wurtzite AlN co-doped with Zn (8.33% of cation sites) and Zr (8.33% of cation sites), (0001) film, ε_xx = ε_yy = +1%, single SQS cell (Al40Zn4Zr4N48) | r2SCAN+rVV10 | mean BEC of Al perpendicular to c 2.59 e | mean transverse (Born) effective charge Z*_T of Al for displacement and polarization along c 2.75 e | mean BEC of Zn perpendicular to c 1.83 e | mean transverse (Born) effective charge Z*_T of Zn for displacement and polarization along c 2.00 e | mean BEC of Zr perpendicular to c 3.79 e | mean transverse (Born) effective charge Z*_T of Zr for displacement and polarization along c 4.43 e
unpassivated surface of amorphous InGaZnO4, etch step CH2F2(g) → CH2F (on 1 O) + F (on 2 Zn) (CH2F2 breaking its C-F bond), 1.16 nm² slab model | transition-state theory on r2SCAN+rVV10 (remark: not checked against measurements; one patch of a glass that a learned potential made) | log10 of the rate of passage through the TS in s⁻¹ per free site from the gas-phase reactant at 1 Torr and 250 °C -4.2 | log10 of the rate of passage through the TS in s⁻¹ per free site from the gas-phase reactant at 1 Torr and 600 °C -1.6 | base-10 logarithm of the first-order rate constant in s⁻¹ for reaction of the adsorbed reactant at 25 °C -11.5 | base-10 logarithm of the first-order rate constant in s⁻¹ for reaction of the adsorbed reactant at 250 °C -1.1 | base-10 logarithm of the first-order rate constant in s⁻¹ for reaction of the adsorbed reactant at 600 °C 4.4
CoSi2 in Fm-3m, cubic, Na interstitial migration | r2SCAN | net atomic charge of Na from Bader analysis, lowest-energy state 0.73 e | m_Na, lowest-energy state 0.0 μ_B | relaxation volume in the lowest-energy state 12.8 Å^3 | shortest Na–Si interatomic distance in the most stable configuration 2.47 Å | shortest Na–Co interatomic distance in the most stable configuration 2.65 Å
gaseous GeFI2, name: fluorodiiodogermyl radical | PBE0-D3(BJ)//ωB97X-D3(BJ) (remark: not checked against measurements) | vertical ionisation energy (VIE) 8.85 eV | adiabatic ionization energy 8.11 eV | adiabatic electron affinity (EA_a) 3.68 eV
amorphous phase of In-Ga-Zn-O with 5:1:6 cation stoichiometry, O atom (bonded to 1 In, 1 Ga and 2 Zn; 3.15 Å from the defect) at an O vacancy (charge +2; the missing O was bonded to 1 In, 1 Ga and 2 Zn; nearest metals In at 2.2 Å, Zn at 2.6 Å, Zn at 2.8 Å, Ga at 2.9 Å and Zn at 3.0 Å) | r2SCAN (remark: such values missed their lab check; a learned potential made the glass; the structure isn't a minimum in HSE06) | ¹⁷O quadrupole coupling constant (C_Q) 2.75 MHz | quadrupolar asymmetry parameter η_Q 0.81
otherwise clean silicon (001)-(2×1) surface whose top atomic layer is germanium, reaction BCl* → B* + Cl* (decomposition of an adsorbed fragment; the group's Cl moves to a surface Ge atom that is three or more bonds from its site) bridging neighbouring atoms of two dimers in one row (Ge and Ge), lateral cell area of 2.36 nm² | RPBE//r2SCAN+rVV10 (remark: not checked against measurements; the surface rearranged as it relaxed) | reaction energy ΔE 0.80 eV | ΔE_r (product at best site found) 0.55 eV
amorphous phase of In-Ga-Zn-O with 2:1:3 cation stoichiometry, O atom (bonded to 1 In, 1 Ga and 1 Zn; 2.65 Å from the defect) at an O vacancy (charge +2; the missing O was bonded to 1 In, 1 Ga and 2 Zn; nearest metals Zn at 2.1 Å, Zn at 2.2 Å, In at 2.4 Å, Ga at 2.5 Å and In at 3.0 Å) | r2SCAN (remark: such values missed their lab check; a learned potential made the glass) | ¹⁷O quadrupole coupling constant (C_Q) 6.50 MHz | quadrupolar asymmetry parameter η_Q 0.39
gaseous NbBr5, 10 Pa partial pressure, N2 buffer gas at 100 Pa | unimolecular rate theory on ωB97M-V//PBE0-D3(BJ) (remark: this method missed its lab check on main-group rates; unsure, as CCSD(T) disagrees) | log10 of an upper bound on the summed rates of all one-step unimolecular decomposition channels in s⁻¹ at 100 °C -8.2 | log10 of an upper bound on the summed rates of all one-step unimolecular decomposition channels in s⁻¹ at 200 °C -3.3 | log10 of an upper bound on the summed rates of all one-step unimolecular decomposition channels in s⁻¹ at 300 °C -0.4 | log10 of an upper bound on the summed rates of all one-step unimolecular decomposition channels in s⁻¹ at 400 °C 1.4 | minimum possible temperature for the overall single-step unimolecular decomposition rate to reach 0.01 s⁻¹ 240 °C
a-Al2O3 (7.2 OH/nm²), reaction MoCl5 → MoCl4* + Cl* at a full inhibitor layer of butanoic acid (bound by nPrCOOH + OH* → C4H7O2* + H2O; 4.5 per nm²), less one molecule per cell,, surface cell area 1.11 nm², p = 10 Pa | transition-state theory on HSE06-D3(BJ)//r2SCAN+rVV10 (remark: not checked against measurements; no saddle was found; one patch of a glass that a learned potential made; the product can fall back, so it assumes a further step that takes 1 s; the products lie above the transition state; the reference layer relaxed to a lower form; the slab has a lower form; with estimated vibrations) | log10 of the net turnover frequency in s⁻¹ at 250 °C, neglecting competing reactions -13.7 | log10 of the net turnover frequency in s⁻¹ at 400 °C, neglecting competing reactions -12.8 | log10 of the net turnover frequency in s⁻¹ at 550 °C, neglecting competing reactions -12.9
InGaZnO4 (R3m) with Sn on 25% of the Ga sites (3.1×10²¹ cm⁻³), crystal with Ga and Zn in separate layers, periodic array of neutral dopants, at the undoped r2SCAN lattice, no spin-orbit coupling | LAK on r2SCAN geometries (remark: the same calculation in HSE06 missed its lab check) | theoretical change in E_g on adding as many electrons to the undoped host in jellium 0.034 eV | absorption-edge blueshift for the pristine host with as many added electrons and a uniform compensating background 2.003 eV | electron optical effective mass (undoped host, same electron concentration, jellium background) 0.644 m_0 | Drude plasma frequency of the pristine host with the same electron concentration and a uniform compensating background 2.56 eV
w-AlN:Gd with Gd at 33.3% of cation sites, (0001) film, ε_xx = ε_yy = -3%, single SQS cell (Al32Gd16N48) | r2SCAN+rVV10 (remark: this method missed its lab check) | piezoelectric coupling coefficient k_t^2 3.1 %
gas-phase dissociative electron attachment e⁻ + W(OMe)2 → W(OMe) + OCH3⁻ | ωB97M-V//ωB97X-D3(BJ) (remark: not checked against measurements; a ground state's spin is unsure) | minimum energy thermochemically required for the reaction at 0 K 3.70 eV